Computed values

DFT (r2SCAN) run on amorphous InGaZnO4 of low density (5.24 g/cm³), O atom (bonded to 1 Ga and 2 Zn; 3.83 Å from the defect) at an O vacancy holding one H (charge +1; as H on metal; the missing O was bonded to 2 In, 1 Ga and 1 Zn; nearest metals Ga at 1.8 Å, Zn at 2.0 Å, In at 2.5 Å, In at 3.1 Å and In at 3.7 Å) (remark: not checked against measurements; a learned potential made the glass; without the cell's charged background, about 0.2 eV higher per unit of positive charge; with the core hole its sign may differ) finished: initial-state ΔBE(O 1s) vs. the O mean in the defect-free film = 0.19 eV, defect-induced initial-state shift in the O 1s binding energy of the same atom = 0.21 eV